Calculated properties

Sr2ZnS3 (space group No. 62), Bi-for-Zn substitution (Bi_{Zn}), 1 out of 8
functional: PET-OMat-S (machine-learned potential)
ΔE_sub: 2.6 eV

Ba4SrAu (space group No. 11), Pd-for-Au substitution (Pd_{Au}), 1 out of 4
functional: LDA
remark: doubtful: it includes the strain energy of another functional's geometry
ΔE_sub: -0.1 eV

2H delafossite YCuO2, Br-for-O substitution (Br_{O}), 1 out of 16
functional: HSE06
remark: doubtful: it includes the strain energy of another functional's geometry
ΔE_sub: 4.5 eV

Li2ThTl2S4 (space group C2/m), Bi substituting for S (next to 1 Li), 1 in 16
functional: HSE06
remark: doubtful: it includes the strain energy of another functional's geometry
ΔE_sub: 3.4 eV

SrPt4As6 (space group No. 15), Sn-for-As substitution (Sn_{As}) (site 2 of 3), 1 out of 24
functional: PET-OMat-S+D3(BJ) (machine-learned potential)
ΔE_sub: 0.8 eV

Cu3AsSe4 (space group I-42m), W substituting for Cu (site 2 of 2), 1 in 12
functional: PBEsol
ΔE_sub: 1.2 eV

6H-SiC (space group P63mc), Se substituting for Si (site 3 of 3), 1 in 24
functional: MACE-MPA-0 (machine-learned potential)
ΔE_sub: 4.7 eV

Ti3ZnN (space group No. 63), P-for-N substitution (P_{N}), 1 out of 6
functional: PBEsol
ΔE_sub: 2.8 eV

RbKAgP (space group Amm2), Na substituting for Rb, 1 in 8
functional: PET-MAD-S 1.6 (machine-learned potential)
ΔE_sub: 0.1 eV

zinc-blende InAs, W-for-In substitution (W_{In}), 1 out of 16
functional: PBEsol
ΔE_sub: 3.3 eV

monoclinic Ag2CO3, Au-for-Ag substitution (Au_{Ag}), 1 out of 12
functional: HSE06
remark: doubtful: it includes the strain energy of another functional's geometry
ΔE_sub: 0.6 eV

Na2TlInS4 (space group No. 10), Zn-for-Tl substitution (Zn_{Tl}), 1 out of 4
functional: WC
remark: doubtful: it includes the strain energy of another functional's geometry
ΔE_sub: 0.0 eV